Simulation summary

## CMgMnRu<sub>2</sub> (space group P4/mmm)
DFT-r2SCAN results
field gradient Vzz (Mg): -0.73 ×10²¹ V/m²
field gradient's asymmetry (Mg): 0.01
quadrupole coupling size (Mg): 3.53 MHz
highest NQR line (Mg): 1.06 MHz
field gradient Vzz (Mn): -10.1 ×10²¹ V/m²
field gradient's asymmetry (Mn): 0.33

## orthorhombic SmPd2Si (space group No. 62)
DFT-r2SCAN results
elastic constant (C11): 178 GPa
elastic constant (C12): 106 GPa
elastic constant (C13): 98.6 GPa
elastic constant (C22): 222 GPa
elastic constant (C23): 93.2 GPa
elastic constant (C33): 181 GPa